Calculated properties

[PBEsol+SOC] Al3Co3Si in R-3m: density of states within about 0.4 eV of the Fermi energy = 0.565 states/eV per atom, maximum local spin moment = 0.281 Bohr magnetons, magnitude of the largest atomic orbital magnetic moment = 0.007 Bohr magnetons
[r²SCAN] Fe2HfBa3O9 in P-3m1, neutral vacancy on the iron sublattice, cell size N_atoms = 30: total magnetization of the cell = 9.999 Bohr magnetons, maximum local spin moment = 2.760 Bohr magnetons
[AM05] Zr4Ta2Si5 in C2/m (remark: doubtful: it includes the strain energy of another functional's geometry): heat of formation = -0.4 eV/atom
[LDA] GaIr2Ca3 in R-3c, neutral iridium self-interstitial, cell size N_atoms = 24: density of states within about 0.4 eV of the Fermi energy = 0.496 states/eV per atom
[GGA-PBEsol] SrNi4O8 in R-3m, Mg substituting for Ni (site 1 of 2), 25% Mg: density of states within about 0.4 eV of the Fermi energy = 0.074 states/eV per atom, total magnetization of the cell = 0.000 Bohr magnetons, maximum local spin moment = 0.000 Bohr magnetons
[MS0] Zn2CaSrCl8 in I-4: heat of formation = -1.9 eV/atom
[r²SCAN] LaBa3S4 in P2/c, neutral vacancy on the barium sublattice (site 2 of 3), cell size N_atoms = 32: density of states within about 0.4 eV of the Fermi energy = 0.241 states/eV per atom
[HISS] ZrNH in F-43m, (110) surface plane, thickness t = 7.0 Å: E_vac − E_VBM = 5.2 eV
[r²SCAN] GaSb in P42/mnm, (001) surface, 8.7 Å film: electron affinity χ = 4.1 eV [observed: GaSb (zincblende, F-43m): electron affinity = 4.03 eV (300 K)]
[LDA] ScKSeTe in R3m, neutral vacancy on the selenium sublattice, 28 atoms per supercell, pure elements as reference (remark: doubtful: it includes the strain energy of another functional's geometry): E_f = 4.6 eV
[B1WC] Sn2ZrSe6 in P-3m1, antimony-for-selenium substitution (site 3 of 3), 1/24 substitution (remark: doubtful): total magnetization of the cell = 1 Bohr magnetons, maximum local spin moment = 0.325 Bohr magnetons
[HSE06] PtRu2Ti3 in P4/mmm, (110) surface plane, thickness t = 8.8 Å (remark: doubtful: it includes the strain energy of another functional's geometry): specific surface energy = 2.0 J/m²